DFT results

The Mg<sub>Zr</sub>–N<sub>O</sub> center in baddeleyite (zirconium dioxide) (charge +2, spin 1/2, on the O site with 3 Zr at a mean 2.09 Å, about C1 symmetry, nucleus: Zr with 6 O at 2.00 to 2.30 Å and 1 N at 2.63 Å, 2.63 Å from the atom with the most spin) was studied in HSE06 (remark: the isotropic part is numerically unsure by about 3 MHz; the isotropic part lacks core polarization), where its ⁹¹Zr isotropic hyperfine coupling constant equals 12.2 MHz.